Calculated properties

Q: What does HSE06 give for a complex of a substitutional N impurity and a substitutional Au impurity in silicon (charge -1, spin 1/2, about Cs symmetry, nucleus: Si with 4 Si at 2.36 to 2.37 Å, 5.9 Å from the atom with the most spin, mean of 2 alike) (remark: the isotropic part lacks core polarization)?
A: The isotropic ²⁹Si hyperfine coupling a is -32.1 MHz and the axial ²⁹Si hyperfine coupling b (A∥ = a + 2b) is -4.10 MHz.

Task: estimate the RPBE-D3//r2SCAN+rVV10 result for Ta(NMe2)5 adsorbed on β-Si3N4(0001) with 6.0 F and 6.0 NH per nm² (molecularly adsorbed at 0.67 per nm²) (remark: not checked against measurements).
Answer: adsorption energy (negative if bound) -0.66 eV

Task: estimate the transition-state theory on r2SCAN+rVV10 result for the reaction O-H* + MoCl5 → O-MoCl4* + HCl at a full inhibitor layer of aniline (bound by aniline + OH* → C6H6N* + H2O; 2.3 per nm²), less one molecule per cell, on hydroxylated m-ZrO2(-111) with 4.5 bridging OH/nm² (A = 1.33 nm², P = 10 Pa) (remark: not checked against measurements; its electronic state is in doubt; with estimated vibrations).
Answer: Arrhenius activation energy of the reaction from the adsorbed state (400 °C) 0.76 eV, log10 of the prefactor of the reaction from the adsorbed state in s⁻¹ (400 °C) 13.6, log10 of the rate constant of the reaction from the adsorbed state in s⁻¹ (400 °C) 7.9, log10 of the reverse rate constant in s⁻¹ (400 °C) 6.3 and log10 of the reaction probability per collision (400 °C) 0.0

Q: What does rev-vdW-DF2 give for an ordered monolayer of the thiol C11H25NS (R-SH → RS* + ½ H2, R = 11-aminoundecyl) on bare Au(111) (5.49 molecules per nm², 2 per cell) (remark: without the metal adatoms that real thiolates bind; without the herringbone reconstruction)?
A: The number of gauche bonds in the tails is 0 per cell, the mean number of bonds to the surface is 1.5 per molecule and the mean bond length from the molecule's S to the surface's Au is 2.45 Å.

Task: estimate the r2SCAN+rVV10 result for fluorinated α-Al2O3(0001), with 15.3 bridging F per nm², after replacing 2.2 O per nm² by 2 F each (1.37 nm² surface cell) (remark: a rebuilt layer, which a real surface needn't reach).
Answer: highest occupied level of the slab (relative to vacuum) -9.02 eV and lowest unoccupied level of the slab (relative to vacuum) -2.33 eV

Q: What does r2SCAN give for an In atom (bonded to 4 O; 3.91 Å from the defect) at interstitial H (charge -1; as H on metal; nearest metals Zn at 1.7 Å, In at 1.9 Å, Zn at 3.0 Å, Ga at 3.3 Å and Ga at 3.5 Å) in low-density a-InGaZnO4 (ρ = 5.53 g/cm³) (remark: such values missed their lab check, which had only other elements; a learned potential made the glass; usually not the lowest form at this charge)?
A: The quadrupole coupling C_Q of ¹¹⁵In is -197 MHz and the field-gradient asymmetry η is 0.34.

Task: estimate the transition-state theory on HSE06-D3(BJ)//r2SCAN+rVV10 result for the reaction MoCl5 → MoCl4* + Cl* at a full inhibitor layer of acetylacetone (enol) (bound by Hacac + OH* → C5H7O2* + H2O; 2.8 per nm²), less one molecule per cell, on wurtzite-structure (B4) CoO(0001) with 5.7 bridging OH per nm², standing in for the native oxide of cobalt (A = 1.40 nm², P = 10 Pa) (remark: not checked against measurements; its electronic state is in doubt; with estimated vibrations).
Answer: log10 of the rate constant of the reaction from the adsorbed state in s⁻¹ (400 °C) 3.6

Task: estimate the ωB97M-V/SMD//B3LYP-D4 result for the aqueous cleavage of the Ge-O bond of Ge(GeH3)3-OH (a cluster model of germanium) by H2O2 (keeping its O-O bond) (3 further explicit waters, etchant at 1 mol/L, associative path) (remark: this method missed its lab check).
Answer: Gibbs energy of the reactant complex relative to the separated reactants (25 °C) 19.3 kJ/mol, Gibbs energy of the first transition state relative to the separated reactants (Ge-O forms and 2 H transfers, 25 °C) 104.5 kJ/mol, Gibbs energy of the intermediate relative to the separated reactants (adduct, 25 °C) 102.1 kJ/mol, Gibbs energy of the second transition state relative to the separated reactants (Ge-O breaks and 2 H transfers, 25 °C) 103.0 kJ/mol and Gibbs energy of the product complex relative to the separated reactants (25 °C) 17.0 kJ/mol